DFT results

PBEsol gives W2MoCrN4 (P-3m1) (remark: doubtful) a shear modulus (Hill average) of 243.5 GPa, a Young's modulus (Hill average) of 603.7 GPa, an elastic constant C11 of 678.5 GPa, an elastic constant C12 of 225.0 GPa, an elastic constant C13 of 218.0 GPa and an elastic constant C33 of 805.0 GPa.
MACE-MPA-0 (machine-learned potential) predicts that lead metatantalate (No. 146) has a shear modulus (Hill average) of 54.87 GPa, a Young's modulus (Hill average) of 134.2 GPa, a Poisson's ratio (Hill average) of 0.223, a longitudinal speed of sound in a polycrystal of 4.196 km/s, a transverse speed of sound in a polycrystal of 2.506 km/s and an elastic Debye temperature of 342.2 K.
SevenNet-0 (machine-learned potential) predicts that the strontium gold selenide SrAu2Se4 (No. 88) has a shear modulus (Hill average) of 8.05 GPa, a Young's modulus (Hill average) of 22.50 GPa, an elastic constant C11 of 43.40 GPa, an elastic constant C12 of 24.46 GPa, an elastic constant C13 of 33.93 GPa and an elastic constant C33 of 80.60 GPa.
PBEsol predicts that SC16 gallium arsenide has a shear modulus (Hill average) of 44.02 GPa, a Young's modulus (Hill average) of 108.7 GPa, an elastic constant C11 of 123.7 GPa, an elastic constant C12 of 40.33 GPa, an elastic constant C44 of 45.63 GPa and a Vickers hardness (empirical estimate) of 6.646 GPa. Experiment gives GaAs (F-43m) a shear modulus of 47 GPa (polycrystal, 298 K), a Young's modulus of 117 GPa and a Knoop hardness of 750 kgf/mm² (50 g load).
r2SCAN gives the Au-Pb compound Au2Pb (No. 227) (remark: doubtful: differences from other cells or methods may come from unequal k-meshes, smearings or other settings) a shear modulus (Hill average) of 19.83 GPa, a Young's modulus (Hill average) of 55.63 GPa, an elastic constant C11 of 117.5 GPa, an elastic constant C12 of 84.42 GPa and an elastic constant C44 of 22.37 GPa.
PET-OMat-S (machine-learned potential) predicts that the strontium cadmium iron oxide Sr2CdFeO4 (No. 139) has a shear modulus (Hill average) of 52.10 GPa, a Young's modulus (Hill average) of 129.2 GPa, an elastic constant C11 of 231.9 GPa, an elastic constant C12 of 42.29 GPa, an elastic constant C13 of 23.82 GPa and an elastic constant C33 of 132.6 GPa.
PET-OMat-S (machine-learned potential) gives the magnesium cobalt oxide MgCoO2 (No. 160) (remark: not the ground state) a shear modulus (Hill average) of 42.73 GPa, a Young's modulus (Hill average) of 114.3 GPa, an elastic constant C11 of 195.0 GPa, an elastic constant C12 of 88.55 GPa, an elastic constant C13 of 71.09 GPa and an elastic constant C33 of 206.9 GPa.
MACE-MPA-0 (machine-learned potential) predicts that the Co-Al-Ni compound CoAlNi (No. 156) has a shear modulus (Hill average) of 68.89 GPa, a Young's modulus (Hill average) of 180.3 GPa, an elastic constant C11 of 254.0 GPa, an elastic constant C12 of 108.3 GPa, an elastic constant C13 of 90.51 GPa and an elastic constant C33 of 334.0 GPa.
MACE-MPA-0 (machine-learned potential) predicts that the copper cadmium zinc oxide CuCd3Zn4O8 (No. 8) has a shear modulus (Hill average) of 26.32 GPa, a Young's modulus (Hill average) of 72.92 GPa, a Poisson's ratio (Hill average) of 0.385, a longitudinal speed of sound in a polycrystal of 4.880 km/s, a transverse speed of sound in a polycrystal of 2.109 km/s and an elastic Debye temperature of 295.3 K.
PET-MAD-S 1.6 (machine-learned potential) predicts that wurtzite Si0.5Ge0.5 has a shear modulus (Hill average) of 49.00 GPa, a Young's modulus (Hill average) of 122.1 GPa and an energy relative to the P-3m1 structure of 3.90 meV/atom.
PET-MAD-S 1.6 (machine-learned potential) predicts that the yttrium gallium nitride YGaN2 (No. 166) has a shear modulus (Hill average) of 59.79 GPa, a Young's modulus (Hill average) of 161.9 GPa, an elastic constant C11 of 328.2 GPa, an elastic constant C12 of 139.7 GPa, an elastic constant C13 of 94.91 GPa and an elastic constant C33 of 351.5 GPa.
MACE-MPA-0 (machine-learned potential) predicts that the potassium cobalt selenide KCoSe2 (No. 15) (remark: not the ground state) has a shear modulus (Hill average) of 7.11 GPa and a Young's modulus (Hill average) of 18.89 GPa.